Calculated properties

formula & system & method & remark & solute binding energy relative to a substitutional site in bulk RuAl, negative if bound [eV] \\
\hline
Mn in place of an interfacial Al atom in the RuAl(110)/Ti(0001) coincidence cell & substituting on the most compressed Al site, one solute atom per 1.26 nm², matched at 10:18 surface cells, rotated by 5.3°, Ti strained by -2.2% and -4.2% & r2SCAN & not checked against measurements; an idealized interface, with no sites tried inside the Ti; a lower structure may exist; a lower, rearranged form isn't counted & 0.06 \\